* Ca4Mg2Te5S in C2/m: r2SCAN (remark: doubtful: the cell and its end members may not have kept one structure) mixing enthalpy with respect to Immm Ca2MgS3 and Immm Ca2MgTe3 31.33 meV per atom